* Ba<sub>2</sub>La<sub>2</sub>Cu<sub>5</sub>Au [P-3m1, #164], compare: mixture: LDA volume in LDA 24.80 Å³ per atom, formation energy in LDA -0.218 eV per atom
* Ti<sub>2</sub>GaSnC [R3m, #160], compare: mixture: LDA volume in LDA 15.18 Å³ per atom, formation energy in LDA -0.647 eV per atom